First-principles data

| crystal | symmetry | case | functional | remark | result |
|---|---|---|---|---|---|
| RuNi₂Cu₂ intermetallic | R3̄m | (101̄1) surface, 8.8 Å film | r²SCAN | - | E_surf 2.35 J/m^2 |
| WRh₃ intermetallic | P6₃/mmc | molybdenum atom occupying a tungsten lattice site, 1 in 6 | HISS | - | near-Fermi-level density of states (DOS, window half-width ≈ 0.4 eV) 0.500 states/eV per atom |
| BeSiP2 | Pmn21 | - | rSCAN | - | directionally averaged hole effective mass (harmonic mean) 0.469 m0 |
| BaCu4P2 | P2/m | - | PET-OMat-S (machine-learned potential) | - | volume per atom 17.6 Å^3/atom |
| SnSiGe2Se8 | C2 | - | GGA-PBEsol | - | formation energy per atom -0.28 eV per atom |
| Rb2CuAuO4 | Amm2 | - | GGA-PBEsol | doubtful: it relaxed to a cell whose proportions differ from the given one's by over 8% | mixing enthalpy with respect to Cmcm RbCuO₂ and Cmcm RbAuO₂ 10.19 meV per atom |
| Pd₉CuIn₂ intermetallic | P4/mmm | neutral copper on the indium site, 24-atom cell, from the pure elements | HSE | doubtful: it includes the strain energy of another functional's geometry | defect formation enthalpy ΔHf 2.02 eV |
| TiZn₃ intermetallic | P6₃/mmc | (0001) surface, 8.5 Å film | r²SCAN | - | E_surf 1.57 J/m^2 |
| ordered ZrS₁.₅Te₀.₅ | C2/m | bromine atom occupying a sulfur lattice site (site 2 of 3), 1 in 18 | r2SCAN+rVV10 | - | energy of substitution 0.16 eV |
| Mo₅Ir₄Rh intermetallic | P4/mmm | (110) surface, 5.8 Å film | r²SCAN | - | work function φ 4.64 eV |
| ZrNb₅Ir₂ intermetallic | P4̄m2 | - | r²SCAN | - | formation energy per atom -0.50 eV per atom |
| magnesium scandium oxide (MgSc₂O) | R3m | - | r²SCAN | - | formation energy per atom -1.56 eV per atom |